DFT results

Crystal & System & Functional & Remark & ⁷¹Ga quadrupole coupling constant (C_Q) [MHz] & Asymmetry parameter η of the electric field gradient tensor \\
\hline
amorphous InGaZnO4 & Ga atom (bonded to 4 O; 3.15 Å from the defect) at interstitial H (charge +1; as a hydroxyl; nearest metals Zn at 2.5 Å, Zn at 2.5 Å, In at 2.6 Å, Zn at 2.7 Å and Ga at 3.1 Å) & r2SCAN meta-GGA & such values missed their lab check; a learned potential made the glass; includes a lasting rearrangement of the glass & 18.2 & 0.42 \\